Calculated properties

Within r2SCAN, MoMnIr6 in P4/mmm, #123 is found to have a magnetization of 0.37 T and a spin polarization at EF of 33 %.